Computed values

[BLYP] V3Ag2 (I4/mmm) (remark: doubtful: it includes the strain energy of another functional's geometry): E_f = 0.17 eV/atom
[PBEsol] Al2Au2Sr (P4/nmm): D(E) averaged from about 0.2 eV below to about 0.2 eV above E_F = 0.436 states/eV per atom
[PBEsol] Ag2CoSc3 (Cmmm): Debye temperature (elastic) = 286.9 K
[HSE06] O8ScTa2Y (C2): theoretical maximum bandgap in the neighbourhood of the Fermi energy = 5.441 eV, theoretical E_LUMO − E_HOMO = 5.441 eV
[LDA] Ir5NbTa3 (Imm2) (remark: doubtful: it includes the strain energy of another functional's geometry): mixing energy relative to Ta4Ir5 and Nb4Ir5 in the I4/mmm structure = 0.538 meV per atom
[HSE06] CrNiN2 (I-42d), neutral N vacancy, 32-atom cell (remark: doubtful): net magnetic moment of the simulation cell (spin only) = 1 μB, largest local magnetic moment (spin contribution) = 2.393 μB
[optB86b-vdW] Fe5AgGe2 (R3m), close pair: D(E) averaged from about 0.4 eV below to about 0.4 eV above E_F = 0.921 states/eV per atom, spin polarization around the Fermi energy = -40.33 %, net magnetic moment of the simulation cell (spin only) = 21.37 μB, largest local magnetic moment (spin contribution) = 2.543 μB
[HISS] Cd2HgTe3 (Pmn21), (100) surface plane, 6.9-Å-thick slab (remark: doubtful: it includes the strain energy of another functional's geometry): surface energy γ = 0.26 J/m²
[DD-r²SCANH] Cs2S4Zn3 (Ibam), neutral S vacancy, 36-atom host supercell: theoretical maximum bandgap in the neighbourhood of the Fermi energy = 3.782 eV, theoretical E_LUMO − E_HOMO = 3.782 eV
[MACE-MPA-0 (machine-learned potential)] AsMgP (Pna21): G_Hill = 17.13 GPa, VRH-averaged elastic modulus E = 46.60 GPa, mixing energy relative to MgP2 and MgAs2 in the Pna21 structure = 29.49 meV per atom, isotropic Poisson ratio (VRH) = 0.360, polycrystalline longitudinal sound velocity = 5.240 km s⁻¹, isotropic aggregate V_S = 2.450 km s⁻¹
[MACE-MPA-0+D3(BJ) (machine-learned potential)] Ag2ZnSiO4 (I-4), (100) surface, 4.9 Å film: surface energy γ = 0.89 J/m²
[AM05] AuMgZn2 (I-4m2): D(E) averaged from about 0.2 eV below to about 0.2 eV above E_F = 0.233 states/eV per atom, mean magnitude of the group velocity on the Fermi surface = 11.52 10⁵ m/s
[N12] AgAl2CuTe4 (I-42m), (100) surface plane, 15.2-Å-thick slab: VBM depth below vacuum = 4.80 eV
[HSE06] TiIr2RhAl4 (R-3m), Ge substituting for Al (8-fold site), 1 in 16 (remark: not the ground state; doubtful: it includes the strain energy of another functional's geometry): substitution energy E_sub = 1.32 eV
[SevenNet-l3i5 (machine-learned potential)] K2NbO4Rb (I-42m): lowest q = 0 optical phonon frequency ν_opt (minus sign if imaginary) = 63.85 1/cm
[r2SCAN] Cl6LiLuRb2 (Fm-3m), Se dopant on a Cl site, 16.7% Se substitution: a-axis length = 10.36 Å, average bond length at the dopant site (2 nearest neighbors) = 2.680 Å, relative change in mean atomic volume = 3.260 %
[PBEsol] NiCu (C2/m), (001) surface, 7.7 Å film: magnetization M = 0.11 Bohr magnetons per atom
[PBEsol] copper germanium sulphide (Cu2GeS3) (Imm2), Mn dopant on a Ge site, 1 in every 5 substituted: substitution energy E_sub = -0.32 eV
[r2SCAN] As2Cs4Zn (R-3m), (11-20) surface plane, 6.2-Å-thick slab: VBM depth below vacuum = 1.61 eV
[HSE06] Mo5Se8Te2, Sc substituting for Mo (site 4 of 5) in a sheet, 20% Sc: vacuum work function = 5.32 eV
[HSE03] Al5IrRh4 (P4/mmm), (110) surface plane, 8.4-Å-thick slab: theoretical energy band gap = 0.00 eV
[MACE-MPA-0 (machine-learned potential)] La8Ir3 (R-3): G_Hill = 9.42 GPa, VRH-averaged elastic modulus E = 25.36 GPa, c11 = 32.93 GPa, c12 = 19.35 GPa, c13 = 22.70 GPa, c33 = 68.62 GPa
[PBEsol] CoIn2NiSb2, thin (11-20)-oriented layer, around 9 Å thick, {110} surface in the parent cubic setting: D(E) averaged from about 0.2 eV below to about 0.2 eV above E_F = 0.627 states/eV per atom
[r2SCAN] CrNb5 (Cmmm), (010) surface plane, 20.0-Å-thick slab (remark: doubtful: the k-mesh, or the interpolation on it, may be too coarse): vacuum work function = 4.55 eV